{"formula": "LaSH", "sg": "P63/mmc", "xc": "PET-OMat-S (machine-learned potential)", "elastic constant C44 [GPa]": 51.37, "polycrystalline Poisson's ratio ν (Hill average)": 0.235, "polycrystalline longitudinal sound velocity [km s⁻¹]": 5.254, "polycrystalline shear wave velocity [km s⁻¹]": 3.093, "Θ_D (elastic) [K]": 389.2}
{"formula": "TiCr2CN2", "sg": "P3m1", "xc": "HSE06", "remark": "doubtful", "elastic constant C44 [GPa]": 174.8, "polycrystalline Poisson's ratio ν (Hill average)": 0.227, "polycrystalline longitudinal sound velocity [km s⁻¹]": 9.668, "polycrystalline shear wave velocity [km s⁻¹]": 5.746, "Θ_D (elastic) [K]": 922.7}
{"formula": "Rb2TeF4Br2", "sg": "I4/mmm", "xc": "SevenNet-l3i5 (machine-learned potential)", "elastic constant C44 [GPa]": 2.74, "polycrystalline Poisson's ratio ν (Hill average)": 0.369, "polycrystalline longitudinal sound velocity [km s⁻¹]": 2.293, "polycrystalline shear wave velocity [km s⁻¹]": 1.045, "Θ_D (elastic) [K]": 114.2}
{"formula": "FeNi5", "sg": "P-6m2", "xc": "PET-OMat-S (machine-learned potential)", "elastic constant C44 [GPa]": 61.46, "polycrystalline Poisson's ratio ν (Hill average)": 0.303, "polycrystalline longitudinal sound velocity [km s⁻¹]": 5.614, "polycrystalline shear wave velocity [km s⁻¹]": 2.986, "Θ_D (elastic) [K]": 447.5}
{"formula": "ZrPd2P2", "sg": "P-3m1", "xc": "PET-OMat-S (machine-learned potential)", "elastic constant C44 [GPa]": 59.61, "polycrystalline Poisson's ratio ν (Hill average)": 0.335, "polycrystalline longitudinal sound velocity [km s⁻¹]": 5.417, "polycrystalline shear wave velocity [km s⁻¹]": 2.698, "Θ_D (elastic) [K]": 352.1}
{"formula": "ordered ZnGe0.5Si0.5As2", "sg": "I-42m", "xc": "MACE-MPA-0 (machine-learned potential)", "elastic constant C44 [GPa]": 36.81, "polycrystalline Poisson's ratio ν (Hill average)": 0.312, "polycrystalline longitudinal sound velocity [km s⁻¹]": 4.570, "polycrystalline shear wave velocity [km s⁻¹]": 2.388, "Θ_D (elastic) [K]": 279.9}
{"formula": "NbRuRhAl", "sg": "P4mm", "xc": "PET-MAD-S 1.6 (machine-learned potential)", "elastic constant C44 [GPa]": 85.07, "polycrystalline Poisson's ratio ν (Hill average)": 0.365, "polycrystalline longitudinal sound velocity [km s⁻¹]": 5.464, "polycrystalline shear wave velocity [km s⁻¹]": 2.519, "Θ_D (elastic) [K]": 344.3}
{"formula": "Sc6GaN7", "sg": "R-3", "xc": "PET-OMat-S (machine-learned potential)", "elastic constant C44 [GPa]": 119.2, "polycrystalline Poisson's ratio ν (Hill average)": 0.224, "polycrystalline longitudinal sound velocity [km s⁻¹]": 8.946, "polycrystalline shear wave velocity [km s⁻¹]": 5.333, "Θ_D (elastic) [K]": 782.5}
{"formula": "Au2SnSb", "sg": "R3m", "xc": "MACE-MPA-0 (machine-learned potential)", "elastic constant C44 [GPa]": 15.50, "polycrystalline Poisson's ratio ν (Hill average)": 0.433, "polycrystalline longitudinal sound velocity [km s⁻¹]": 2.717, "polycrystalline shear wave velocity [km s⁻¹]": 0.935, "Θ_D (elastic) [K]": 108.9}
{"formula": "Fe2Co3Pt", "sg": "P4mm", "xc": "EAM (force field)", "remark": "doubtful: it relaxed to a cell whose proportions differ from the given one's by over 8%", "elastic constant C44 [GPa]": 128.6, "polycrystalline Poisson's ratio ν (Hill average)": 0.347, "polycrystalline longitudinal sound velocity [km s⁻¹]": 5.231, "polycrystalline shear wave velocity [km s⁻¹]": 2.531, "Θ_D (elastic) [K]": 375.4}
{"formula": "YCuSn", "sg": "P4/nmm", "xc": "PET-OMat-S (machine-learned potential)", "elastic constant C44 [GPa]": 31.06, "polycrystalline Poisson's ratio ν (Hill average)": 0.281, "polycrystalline longitudinal sound velocity [km s⁻¹]": 4.293, "polycrystalline shear wave velocity [km s⁻¹]": 2.370, "Θ_D (elastic) [K]": 279.7}
{"formula": "Y3Sb2S", "sg": "P-3m1", "xc": "MACE-MPA-0 (machine-learned potential)", "elastic constant C44 [GPa]": 55.56, "polycrystalline Poisson's ratio ν (Hill average)": 0.254, "polycrystalline longitudinal sound velocity [km s⁻¹]": 4.516, "polycrystalline shear wave velocity [km s⁻¹]": 2.593, "Θ_D (elastic) [K]": 286.0}